| formula | case | method | e²Qq/h (¹⁴N) [MHz] | atomic spin population (Voronoi partitioning) [electrons] |
|---|---|---|---|---|
| beta-Si₃N₄ | Au interstitial defect, charge 0, spin 1/2, about C3h symmetry, nucleus: N with 3 Si at 1.74 to 1.75 Å, 2.88 Å from the atom with the most spin, mean of 6 alike | r²SCAN on HSE06 geometries | -2.27 | 0.032 |